Simulation summary

DFT (PBE) run on PdPb2 [I4/mcm], (101) surface, 9.1 Å film finished: γ_surf = 0.49 J/m^2
DFT-LDA run on MgPb [P4/mmm], (110) surface, 7.8 Å film finished: γ_surf = 0.56 J/m^2
DFT (PBEsol) run on ZnMg₂O₃ [Immm], (001) slab, 13.5 Å film finished: γ_surf = 2.20 J/m^2
r2SCAN meta-GGA run on rutile-type chromium dioxide, (001) slab, 5.8 Å film (remark: doubtful: it includes the strain energy of another functional's geometry) finished: γ_surf = 1.43 J/m^2
optB86b-vdW run on Mo [Im-3m], (110) surface, 8.9 Å film (remark: doubtful: it includes the strain energy of another functional's geometry) finished: γ_surf = 3.22 J/m^2 [experiment: Mo (bcc, Im-3m): mean surface energy = 2.2 J/m²]
DFT (PBEsol) run on Hg₂PBr [R3m], (112̄0) slab, 4.3 Å film finished: γ_surf = 0.09 J/m^2
DFT (PBE) run on wurtzite cadmium telluride [P6₃mc], (101̄0) slab, 7.9 Å film (remark: doubtful: it includes the strain energy of another functional's geometry) finished: γ_surf = 0.17 J/m^2
DFT (PBE) run on LaBi3 [Pm-3m], (111) surface, 11.6 Å film finished: γ_surf = 0.42 J/m^2
DFT (PBEsol) run on TiGaSb [Fdd2], (100) surface, 7.9 Å film finished: γ_surf = 1.40 J/m^2
DFT (PBE) run on Cd₂CaAs₂ [P3̄m1], (112̄0) slab, 6.7 Å film finished: γ_surf = 0.63 J/m^2
DFT (PBEsol) run on WSiGe [P3₂12], (0001) slab, 11.1 Å film finished: γ_surf = 1.75 J/m^2
r2SCAN meta-GGA run on rutile-type CaBr2 [P42/mnm], (001) surface, 11.0 Å film finished: γ_surf = 0.38 J/m^2
DFT (PBE) run on B2 AgSc, (110) slab, 14.6 Å film finished: γ_surf = 1.11 J/m^2
DFT (PBE) run on Al₂NiPt [Pmmm], (110) slab, 6.4 Å film finished: γ_surf = 1.25 J/m^2
DFT (PBE) run on V₃B₂ [P4/mbm], (100) slab, 11.5 Å film finished: γ_surf = 3.94 J/m^2
DFT (PBE) run on BiSbTe [P3m1], (112̄0) slab, 4.4 Å film (remark: doubtful: it includes the strain energy of another functional's geometry) finished: γ_surf = 0.24 J/m^2
DFT (PBEsol) run on CsCl-type RuSi [Pm-3m], (110) surface, 12.4 Å film finished: γ_surf = 1.87 J/m^2
DFT (PBEsol) run on zinc-blende copper(I) iodide, (110) slab, 14.7 Å film finished: γ_surf = 0.16 J/m^2
DFT (PBEsol) run on GaAl2P3 [P3m1], (11-20) surface, 5.8 Å film finished: γ_surf = 1.02 J/m^2
PET-OMat-S (machine-learned potential) run on Al₂GaAs₃ [P3m1], (112̄0) slab, 8.0 Å film finished: γ_surf = 0.66 J/m^2
PET-MAD-S 1.6 (machine-learned potential) run on Li3Bi [P63/mmc], (0001) surface, 12.8 Å film finished: γ_surf = 0.39 J/m^2
DFT (PBEsol) run on Pb₂SSe [R3̄m], (112̄0) slab, 4.3 Å film finished: γ_surf = 0.26 J/m^2
SevenNet-0 (machine-learned potential) run on A-type Y2O3 [P-3m1], (11-20) surface, 7.3 Å film finished: γ_surf = 1.32 J/m^2 [experiment: Y2O3 (cubic, Ia-3): mean surface energy = 1.66 J/m² (surface enthalpy)]
rSCAN run on zinc-blende magnesium selenide, (110) slab, 10.5 Å film finished: γ_surf = 0.53 J/m^2
PET-OMAD-S (machine-learned potential) run on Mg₃SSe₂ [P3m1], (112̄0) slab, 4.2 Å film finished: γ_surf = 0.43 J/m^2
DFT (PBEsol) run on VTiN₂ [P4/mmm], (110) slab, 6.2 Å film finished: γ_surf = 1.35 J/m^2
DFT (PBE) run on cupric oxide [P4₂/mmc], (101) slab, 5.1 Å film finished: γ_surf = 0.45 J/m^2
DFT-LDA run on Bi₂Li₂Se₃S [Imm2], (100) slab, 14.0 Å film finished: γ_surf = 0.38 J/m^2
DFT (PBEsol) run on Zr₅Te₄ [I4/m], (110) slab, 7.6 Å film finished: γ_surf = 0.58 J/m^2
revPBE+D3(BJ) run on theta-alumina, (100) slab, 11.5 Å film (remark: doubtful: it includes the strain energy of another functional's geometry) finished: γ_surf = 1.19 J/m^2 [experiment: Al2O3 (phase not stated): mean surface energy = 0.905 J/m² (face)]
WC run on In₂CuAu₃ [P4mm], (110) slab, 7.5 Å film (remark: doubtful: it includes the strain energy of another functional's geometry) finished: γ_surf = 0.76 J/m^2
PW91 run on Al₄Co [R3̄m], (101̄1) slab, 9.8 Å film (remark: doubtful: it includes the strain energy of another functional's geometry) finished: γ_surf = 1.13 J/m^2